First-principles data

interface between Ni(111) and SiC(110) (zinc blende structure)
functional: r²SCAN+rVV10
spacing: 1.76 Å

interface between Pd(001) and La-terminated La2SiO5(010) (X1 oxyorthosilicate structure)
functional: r²SCAN+rVV10
spacing: 1.58 Å

interface between Re(0001) and TiO2(100) (rutile structure)
functional: r²SCAN+rVV10
spacing: 1.32 Å

interface between Au(111) and LaGaO3(010) (orthorhombic perovskite structure)
functional: r²SCAN+rVV10
spacing: 2.09 Å

interface between Pd(111) and Mo2C(101) (ζ-Fe2N structure)
functional: r²SCAN+rVV10
spacing: 1.91 Å

Sn(100) on SnO2(110) (rutile structure)
functional: r²SCAN+rVV10
spacing: 2.03 Å

interface between Ni(111) and Sr-terminated SrZrO3(101) (orthorhombic perovskite structure)
functional: r²SCAN+rVV10
spacing: 2.43 Å

interface between Cr(110) and NiSi(111) (MnP structure)
functional: r²SCAN+rVV10
spacing: 1.79 Å

interface between Re(0001) and LaAlO3(11−20) (rhombohedral perovskite structure)
functional: r²SCAN+rVV10
spacing: 1.78 Å

interface between V(110) and BaO-terminated BaZrO3(001) (cubic perovskite structure)
functional: r²SCAN+rVV10
spacing: 2.42 Å

interface between Mo(110) and CeO2(111) (fluorite structure)
functional: r²SCAN+rVV10
spacing: 1.42 Å

interface between Ru(0001) and CdF2(111) (fluorite structure)
functional: r²SCAN+rVV10
spacing: 2.10 Å

W(110) on HfO2(110) (polar orthorhombic hafnia structure)
functional: r²SCAN+rVV10
spacing: 2.05 Å

Na(110) on ZrO2(101) (tetragonal zirconia structure)
functional: r²SCAN+rVV10
spacing: 1.96 Å

interface between Ag(111) and PbF2(111) (fluorite structure)
functional: r²SCAN+rVV10
spacing: 2.46 Å

CuPd(110) on CuAlO2(01−12) (delafossite structure)
functional: r²SCAN+rVV10
spacing: 2.05 Å

interface between TiAl(101) and AlF3(01−12) (rhombohedral trifluoride structure)
functional: r²SCAN+rVV10
spacing: 1.60 Å

interface between Bi(0001) and LaScO3(100) (orthorhombic perovskite structure)
functional: r²SCAN+rVV10
spacing: 2.59 Å

interface between Mo(110) and LaAlO3(10−10) (rhombohedral perovskite structure)
functional: r²SCAN+rVV10
spacing: 1.51 Å

interface between Mo(110) and Sr-terminated SrHfO3(010) (orthorhombic perovskite structure)
functional: r²SCAN+rVV10
spacing: 2.41 Å

Ni(111) on IrO2(110) (rutile structure)
functional: r²SCAN+rVV10
spacing: 1.36 Å

interface between Au(111) and SnO2-terminated BaSnO3(001) (cubic perovskite structure)
functional: r²SCAN+rVV10
spacing: 2.43 Å

Pt(111) on WO3(010) (monoclinic tungsten trioxide structure)
functional: r²SCAN+rVV10
spacing: 1.88 Å

Rh(001) on N-ended Ta2N(11−21) (ε-Fe2N structure)
functional: r²SCAN+rVV10
spacing: 1.39 Å